amorphous GaZnO_x (Ga/Zn = 5/1), O atom (bonded to 3 Ga; 3.14 Å from the defect) at interstitial H (charge -1; as a hydroxyl; nearest metals Ga at 2.3 Å, Ga at 2.6 Å, Ga at 2.7 Å, Zn at 3.0 Å and Ga at 3.2 Å) by r2SCAN meta-GGA (remark: such values missed their lab check; a learned potential made the glass; metals trap two of the electrons; includes a lasting rearrangement of the glass) → NQCC C_Q for ¹⁷O 5.44 MHz, asymmetry parameter of the nuclear quadrupole interaction 0.24
reaction Zn(C2H5)2* → Zn(C2H5)* + C2H5* on Ir(111) precovered with 2.5 Me-amd per nm², 1.61 nm² cell, Me-amd: N,N'-dimethylacetamidinate by harmonic transition-state theory on rev-vdW-DF2 (remark: this method missed its lab check on clean surfaces' barriers; the saddle is mainly another motion than the bond's breaking; may be too fast, as any rise to the separated fragments isn't counted) → log10 of the reactive sticking probability at 300 °C, assuming no blocking by the layer 0.0
3C-silicon carbide, Mg substitutional on Si (MgSi), spin-polarized, total moment 3 μB at charge state +1 and 2 μB at charge state 0 by HSE06 hybrid DFT → (+1/0) charge transition level above the VBM 0.47 eV, (+1/0) charge transition level below the CBM 1.75 eV
amorphous Ga2O3, Ga atom (bonded to 5 O; 2.75 Å from the defect) at interstitial H (charge +1; as a hydroxyl; nearest metals Ga at 2.3 Å, Ga at 2.6 Å, Ga at 2.7 Å, Ga at 2.7 Å and Ga at 2.9 Å) by r2SCAN meta-GGA (remark: such values missed their lab check; a learned potential made the glass) → nuclear quadrupole coupling constant C_Q of ⁷¹Ga 18.5 MHz, asymmetry parameter of the nuclear quadrupole interaction 0.28
ZrCp(NMe₂)₃ on the bare (100) face of Cu, molecular adsorption, coverage 0.99 nm⁻² by r2SCAN+rVV10 → shortest N_ads–Cu_surf bond distance 2.14 angstrom, maximum adsorption-induced Zr–N bond length change 0.120 angstrom, maximum adsorption-induced Zr–C bond length change 0.086 angstrom, maximum adsorption-induced C–N bond length change 0.018 angstrom
rearranged form of amorphous SiO2 with free OH, after adsorbing 4.1 HCl per nm², reaction HCl(g) → HCl(surface, split or whole), 1.45 nm² cell by rev-vdW-DF2//r2SCAN+rVV10 (remark: not checked against measurements; a rebuilt layer, which a real surface needn't reach; its edge-sharing tetrahedra may be unusually reactive; one patch of a glass that a learned potential made) → average ΔE of reaction over the coverage range from zero to the present coverage -0.89 eV, average reaction energy from 2.8 per nm² to this coverage -0.32 eV
wurtzite ZnO (space group P63mc), Al on Zn's site, charge +1, C3v symmetry, local vibrational mode: the highest of 5, 2-fold degenerate by PBEsol at r2SCAN's lattice (remark: its lab check passed, but had no case like this) → harmonic vibrational frequency 670 cm⁻¹
Br-adsorbed InP(110) (θ = 4.1 Br/nm², initially adsorbate-free surface), reaction Br(g) → Br(surface), A = 1.47 nm² per surface cell by r2SCAN+rVV10 (remark: this method missed its lab check on metals; a rebuilt layer, which a real surface needn't reach) → average ΔE of reaction over the coverage range from zero to the present coverage -2.98 eV